DFT results

Task: estimate the r²SCAN+rVV10//rev-vdW-DF2 result for the Zn(C2H5)2* → Zn(C2H5)* + C2H5* elementary step on molybdenum (110) with 2.3 acac ligands per square nanometre (1.75 nm² cell, acac: acetylacetonate) (remark: the same calculation in rev-vdW-DF2 missed its lab check on clean surfaces' barriers; it may split as it lands; the layer has a lower arrangement that the search missed).
Answer: activation barrier from the adsorbed reactant 0.35 eV

Task: estimate the HSE06 on r²SCAN geometries result for an O atom (bonded to 3 Ga; 3.61 Å from the defect) at interstitial H (charge +1; as a hydroxyl; nearest metals Ga at 2.4 Å, Ga at 2.5 Å, Ga at 2.9 Å, Ga at 3.1 Å and Zn at 3.3 Å) in amorphous gallium zinc oxide with an atomic Ga:Zn ratio of 5:1 (remark: such values missed their lab check; a learned potential made the glass).
Answer: quadrupole coupling C_Q of ¹⁷O 5.58 MHz